Within GGA-PBEsol, ClCuInP [I2$_1$2$_1$2$_1$] (biaxial ε$_∥$ = -1%, (001) plane) (remark: doubtful) is found to have an average in-plane stress (tensile positive) of -0.658 GPa.

Within r²SCAN, tungsten trisulfide [Pm-3m] (biaxial ε$_∥$ = +4.5%, (001) plane) is found to have an average in-plane stress (tensile positive) of 8.483 GPa.

Ge$_2$N$_4$Si [Cc] (biaxial ε$_∥$ = -1.5%, (001) plane) was studied in GGA-PBEsol, where its average in-plane stress (tensile positive) equals -6.972 GPa.

Within GGA-PBE, HfSi2O6 [C222] (-2.4% biaxial strain in the (100) plane, other dimensions held) is found to have an average in-plane stress (tensile positive) of -5.286 GPa.